- amorphous InGaZnO4 (a-InGaZnO4), O atom (bonded to 1 In and 3 Zn; 3.88 Å from the defect) at an O vacancy (charge +2; the missing O was bonded to 1 In, 1 Ga and 1 Zn; nearest metals In at 2.2 Å, Ga at 2.4 Å, Zn at 2.7 Å, Zn at 2.8 Å and In at 3.2 Å): r2SCAN meta-GGA (remark: such values missed their lab check; a learned potential made the glass) ¹⁷O quadrupolar coupling constant C_Q -1.27 MHz, electric field gradient asymmetry parameter 0.65